Calculated properties

## (V_O + 2F) defect near the interface of orthorhombic Hf0.5Zr0.5O2(100) on an amorphous Al2O3 layer, 0.7 Å into the amorphous Al2O3 from interface 1
HSE06 hybrid DFT results
remark: one site in one model; this method missed its lab check
isotropic 17O hyperfine splitting constant of the atom bearing the most spin density, in the +1 charge state: -53.8 MHz